Simulation summary

- Zr2PdCu3Al2 in P3m1: MACE-MPA-0 (machine-learned potential) (remark: without LO-TO splitting) highest optical phonon frequency at Γ 297 cm⁻¹
- CsRb3P2Cl10 in Pmm2: HSE06 V/N 33 Å³ per atom
- ScBiO4 in Cmmm, at a pressure of 2 GPa: BLYP V/N 14 Å³ per atom
- Cu4SnGeTe6 in Cm, -0.5% uniaxial strain along [010]: LDA near-Fermi-level density of states (DOS, window half-width ≈ 0.4 eV) 0.230 states/eV per atom
- L12 Pt3Al: MN12-SX computed Eg 0.0 eV
- Pt3Cu2 in R-3m: PBEsol E_form 0.0 eV per atom
- silane in C2/c, at a pressure of 2 GPa: HSE06+D3 (remark: doubtful: two programs disagree under rev-vdW-DF2) V/N 10 Å³ per atom
- ZnGa2SnO6 in R3, under uniaxial strain of +2% in the [11-20] direction: HSE06 computed smallest valence-to-conduction band gap at the same k-point 3.692 eV, strain energy per atom 3.009 meV per atom, σ (uniaxial, tension positive) 4.807 GPa
- AuCd4 in I4/m, cell parameters taken from AuAg4: r2SCAN bulk modulus B0 158 GPa
- Ga2Sc2Se3Te3 in P2/m: rVV10 bulk modulus B0 33 GPa
- MnBPb in P2_1/m, parallel spins: AM05 magnetic moment per atom 0.7 μB/atom
- rock-salt NaCl in Fm-3m: PBEsol bulk modulus B0 27 GPa [lab value: bulk modulus 23.8 GPa (adiabatic)]
- MoOs3 in Pmmn: HSE06 E_form 0.0 eV per atom
- ordered Si0.5Ge0.375Sn0.125 in Pmm2, +3% equibiaxial strain in (010): SevenNet-l3i5 (machine-learned potential) V/N 24 Å³ per atom
- Be4Mg2SeTe5 in Cm, at 3 GPa: PBEsol (remark: doubtful) electron band mass 0.37 mₑ
- C8H6CrS4 in P-1: rVV10 V/N 15 Å³ per atom
- TiBi2AlO6 in R3: PBEsol V/N 12 Å³ per atom
- V2Cu in P-3m1: optB86b-vdW near-Fermi-level density of states (DOS, window half-width ≈ 0.2 eV) 1.235 states/eV per atom
- NiCo6Pt in P-6m2: PBEsol magnetic moment per atom 1.4 μB/atom
- Mn2In in Cmcm: r2SCAN (remark: not the ground state; doubtful: it relaxed to a cell whose proportions differ from the given one's by over 8%) E_form 0.0 eV per atom
- Zn3Pt2Ga4 in C2/m: PBEsol computed Eg 0.0 eV
- ordered SiS1.5Se0.5 in Fmm2, at a pressure of 12 GPa: LDA near-Fermi-level density of states (DOS, window half-width ≈ 0.2 eV) 0.373 states/eV per atom
- Ga3AlNAs3 in P3m1: PBEsol bulk modulus B0 79 GPa
- Zr2TiCN2 in P3m1: PET-OMAD-S (machine-learned potential) E_form -1.6 eV per atom
- Sr2ZrPbO6 in Pmma: HSE06 computed Eg 3.3 eV
- MnFe2 in Cmcm: PBEsol frequency of the lowest Γ-point optical mode (negative values denote imaginary frequencies) 170.4 cm⁻¹
- LaCo2GeSb in P4/nmm: PBEsol+SOC near-Fermi-level density of states (DOS, window half-width ≈ 0.2 eV) 0.877 states/eV per atom, maximum site-projected spin moment 0.695 μ_B, maximum absolute site-resolved orbital moment m_orb 0.062 μ_B
- Sr4ZnCdSn4O2S12 in P-4, cell parameters taken from Sr4ZnCdGe4O2S12: HSE06 elastic modulus C33 98.81 GPa, elastic modulus C44 17.08 GPa, Poisson's ratio (Voigt–Reuss–Hill average) 0.338, vL (polycrystal) 4.541 km/s, transverse wave speed cT in a polycrystalline solid 2.244 km/s, θD^el 260.6 K
- TaTi3O8 in R-3: HSE06 computed Eg 0.0 eV
- Zr3InN in Pm-3m, under uniaxial strain of -2% in the [001] direction: PBEsol (remark: doubtful) strain energy per atom 0.057 meV per atom
- MnCu2Ga in F-43m: WC near-Fermi-level density of states (DOS, window half-width ≈ 0.2 eV) 0.405 states/eV per atom, mean Fermi velocity ⟨vF⟩ 6.255 10⁵ m/s, electron spin polarization in an energy window around EF -12.14 %, maximum site-projected spin moment 3.245 μ_B
- Ca5Tl4Sn in P4/mmm: HSE06 E_form -0.5 eV per atom